| Compound | Case | Functional | Remark | Result |
|---|---|---|---|---|
| S at the coincidence interface of Cu(111) with C-terminated 3C-SiC(-1-1-1) | substituting on the most open Cu site, one solute atom per 0.72 nm², matched at 13:9 surface cells, rotated by 13.9°, SiC strained by -1.4% and -1.4% | DFT-r2SCAN | not checked against measurements; an idealized interface, with no sites tried inside the SiC | energy of the segregated solute minus that of the solute on a substitutional site in bulk Cu 0.01 eV |
| fcc Cu Σ9 (221)[1-10] symmetrical tilt grain boundary with Sc impurity | one solute per 0.77 nm² of GB, occupying the Cu site that is most compressed | DFT-r2SCAN | this method missed its lab check | energy of the segregated solute minus that of the solute on a substitutional site in bulk Cu 0.07 eV |
| Hf at the coincidence-site interface formed by joining Cu(111) to Ru(0001) | solute coverage 1 atom per 0.72 nm², 13:12 coincidence cell, 16.1° rotation, Ru strained -2.7% and -2.7% | DFT-r2SCAN | not checked against measurements; an idealized interface, with no sites tried inside the Ru | E$_{seg}$,min (from a bulk Cu substitutional site, negative if bound) -0.99 eV |
| Nb at the coincidence interface of Cu(111) with β-Si3N4(0001) | substituting on the most open Cu site, one solute atom per 0.50 nm², matched at 9:1 surface cells, rotated by 0°, Si3N4 strained by -0.3% and -0.3% | DFT-r2SCAN | not checked against measurements; an idealized interface, with no sites tried inside the Si3N4; the solute relaxes over 1 Å off that site | energy of the segregated solute minus that of the solute on a substitutional site in bulk Cu -0.24 eV |
| F at the coincidence interface of Cu(111) with N-terminated TiN(111) | substituting on the most compressed Cu site, one solute atom per 0.66 nm², matched at 4:3 surface cells, rotated by 30°, TiN strained by -2.4% and -2.4% | DFT-r2SCAN | not checked against measurements; an idealized interface, with no sites tried inside the TiN | energy of the segregated solute minus that of the solute on a substitutional site in bulk Cu -0.49 eV |
| tin at the coincidence-lattice interface of copper (111) with the tantalum-terminated (0001) face of WC-type TaN | solute substitution for Cu at a distance of 1.1 Å from the interface plane, one solute per 0.66 nm², 4:3 surface-cell coincidence, 30° rotation, strain on TaN -0.6% and -0.6% | DFT-r2SCAN | not checked against measurements; an idealized interface, with no sites tried inside the TaN | energy of the segregated solute minus that of the solute on a substitutional site in bulk Cu -0.10 eV |
| Ru at the coincidence interface of Cu(111) with Ta-terminated trigonal Ta2N(0001) | one solute atom per 0.72 nm², matched at 13:9 surface cells, rotated by 13.9°, Ta2N strained by -1.2% and -1.2% | DFT-PBEsol | not checked against measurements; an idealized interface, with no sites tried inside the Ta2N | E$_{seg}$,min (from a bulk Cu substitutional site, negative if bound) -0.68 eV |
| Ag at the coincidence-site interface formed by joining Cu(111) to Ti(0001) | substituting on the most compressed Cu site, one solute atom per 0.66 nm², matched at 4:3 surface cells, rotated by 30°, Ti strained by -0.6% and -0.6% | DFT-r2SCAN | not checked against measurements; an idealized interface, with no sites tried inside the Ti | energy of the segregated solute minus that of the solute on a substitutional site in bulk Cu -0.04 eV |
| Mg at the coincidence interface of Cu(111) with O-terminated α-quartz SiO2(0001) | substituting on the most open Cu site, one solute atom per 0.66 nm², matched at 4:1 surface cells, rotated by 0°, SiO2 strained by 2.8% and 2.8% | DFT-r2SCAN | not checked against measurements; an idealized interface, with no sites tried inside the SiO2; the solute relaxes over 1 Å off that site | energy of the segregated solute minus that of the solute on a substitutional site in bulk Cu -3.10 eV |